Relaxed structures from a DFT study of the gas-phase protolysis NbCp(CO)4 + HCl → NbCl(CO)4 + CpH

They can include metastable forms and fragments. Learned potentials proposed many of the starting structures.

The products' complex (9 C, 1 Cl, 6 H, 1 Nb and 4 O atoms, singlet), relaxed in ωB97X-D3(BJ):
21
pbc="F F F"
Nb 0.426 -0.497 -0.306
C -0.176 1.922 1.046
H -0.795 2.711 1.524
C -0.598 1.597 -0.381
H -0.531 2.328 -1.189
C -1.605 0.581 -0.365
H -2.357 0.388 -1.129
C -1.494 -0.096 0.894
H -2.15 -0.888 1.254
C -0.423 0.529 1.61
H -0.198 0.271 2.646
C 1.784 -2.079 -1.26
O 2.413 -2.88 -1.739
C 0.823 0.45 -2.238
O 1.071 1.02 -3.186
C -0.912 -1.939 -0.942
O -1.669 -2.733 -1.29
C 1.175 -1.505 1.48
O 1.606 -1.94 2.435
Cl 2.731 0.539 0.022
H 0.88 2.22 1.113
